r²SCAN predicts that MgNiSnO$_4$ (Imma) has a shear modulus of 68 GPa and a Young's modulus of 178 GPa. r²SCAN gives Sc12Co6Al (Im-3) a shear modulus of 41 GPa and a Young's modulus of 104 GPa. r2SCAN+U gives ferroelectric lithium metatantalate (R3c) a shear modulus of 92.8 GPa and a Young's modulus of 226 GPa. Experimentally, it has a shear modulus of 92.02 GPa (trigonal, 298 K, Hill average of single-crystal elastic constants) and a Young's modulus of 200 GPa (approximate value). r²SCAN gives YCrN$_2$ (Pnma) a shear modulus of 122 GPa and a Young's modulus of 303 GPa. r²SCAN gives CaNi3Zn2 (P6/mmm) a shear modulus of 59 GPa and a Young's modulus of 151 GPa. r²SCAN gives Fe5Ir7 (Cmmm) a shear modulus of 135 GPa and a Young's modulus of 345 GPa. r²SCAN predicts that GdFe2B2 (I4/mmm) has a shear modulus of 77 GPa and a Young's modulus of 195 GPa. r²SCAN predicts that Ga$_2$SiSe (I$\bar{4}$2d) has a shear modulus of 38 GPa and a Young's modulus of 95 GPa. r2SCAN+rVV10 predicts that ilmenite-type CuVO$_3$ (R$\bar{3}$) has a shear modulus of 44 GPa and a Young's modulus of 122 GPa. r2SCAN+rVV10 gives tellurium disulfide (R$\bar{3}$m) a shear modulus of 17 GPa and a Young's modulus of 44 GPa. r²SCAN gives La2InGa2 (Cmmm) a shear modulus of 37 GPa and a Young's modulus of 90 GPa. r2SCAN+U gives YCrO3 (Pnma) a shear modulus of 106 GPa and a Young's modulus of 272 GPa. r²SCAN gives Mn2FeGe3 (Cmmm) a shear modulus of 84 GPa and a Young's modulus of 206 GPa. r²SCAN predicts that TlZnF$_3$ (Pm$\bar{3}$m) has a shear modulus of 35 GPa and a Young's modulus of 92 GPa. r²SCAN predicts that CeCo4B4 (P4_2/nmc, No. 137) has a shear modulus of 106 GPa and a Young's modulus of 276 GPa. r²SCAN gives Cu$_3$Cr$_4$Te$_8$ (Imm2) a shear modulus of 27 GPa and a Young's modulus of 71 GPa. r²SCAN gives BaSrSiO$_4$ (P2$_1$/m) a shear modulus of 23 GPa and a Young's modulus of 61 GPa. r2SCAN+rVV10 predicts that AgIn3As2Se2 (P-4m2) has a shear modulus of 19 GPa and a Young's modulus of 50 GPa. r²SCAN gives FeTa$_2$S$_6$ (Cm) a shear modulus of 22 GPa and a Young's modulus of 55 GPa. r2SCAN+U+rVV10 predicts that Mg$_4$VO$_5$ (I4/m) has a shear modulus of 131 GPa and a Young's modulus of 315 GPa. r2SCAN+rVV10 predicts that T2-MgAl$_2$C$_2$ has a shear modulus of 103 GPa and a Young's modulus of 249 GPa. r²SCAN gives Ca5(PO4)3Br (P63/m) a shear modulus of 43 GPa and a Young's modulus of 109 GPa. r²SCAN gives Rb$_2$KMg$_3$H$_9$ (R$\bar{3}$m) a shear modulus of 20 GPa and a Young's modulus of 49 GPa. r²SCAN predicts that Ba$_3$Ga$_2$O$_5$F$_2$ (I4/mmm) has a shear modulus of 49 GPa and a Young's modulus of 126 GPa.